formula  space group  functional  remark  result
NiVF4  P21/c  r²SCAN+U  -  largest atom-resolved magnetic moment 2.25 μB; magnetic polarization J 0.00 T; energetic preference for ferromagnetism over the lowest-lying alternative ordering -20 meV per magnetic atom
CrTiN  P4/nmm, #129  r2SCAN  -  largest atom-resolved magnetic moment 1.81 μB; magnetic polarization J 0.00 T; absolute DOS spin polarization at E_F 0.00 %; energetic preference for ferromagnetism over the lowest-lying alternative ordering -181 meV per magnetic atom
MnAlZrO5  Cmc2_1, #36  r²SCAN+U  the magnetic order is undecided  largest atom-resolved magnetic moment 3.28 μB; magnetic polarization J 0.49 T; energetic preference for ferromagnetism over the lowest-lying alternative ordering 0.0 meV per magnetic atom
Fe5Al8  P4/mmm, #123  r2SCAN  the magnetic order is undecided  largest atom-resolved magnetic moment 2.13 μB; magnetic polarization J 0.13 T; absolute DOS spin polarization at E_F 16 %; energetic preference for ferromagnetism over the lowest-lying alternative ordering -73.1 meV per magnetic atom
Mn2InTiTe5  P3m1, #156  r²SCAN+rVV10  -  largest atom-resolved magnetic moment 4.33 μB; magnetic polarization J 0.00 T; absolute DOS spin polarization at E_F 0.00 %; energetic preference for ferromagnetism over the lowest-lying alternative ordering -12 meV per magnetic atom
Cu5MgO8  P-1, #2  r2SCAN  -  largest atom-resolved magnetic moment 0.48 μB; magnetic polarization J 0.00 T; energetic preference for ferromagnetism over the lowest-lying alternative ordering -17 meV per magnetic atom
Ca3IrO5  Pmma, #51  r2SCAN  the magnetic order is undecided  largest atom-resolved magnetic moment 0.47 μB; magnetic polarization J 0.00 T; absolute DOS spin polarization at E_F 8 %; energetic preference for ferromagnetism over the lowest-lying alternative ordering 0.0 meV per magnetic atom
AgNiFeSnO5  Pmn2_1, #31  r²SCAN+U  -  largest atom-resolved magnetic moment 3.72 μB; magnetic polarization J 0.00 T; energetic preference for ferromagnetism over the lowest-lying alternative ordering -152 meV per magnetic atom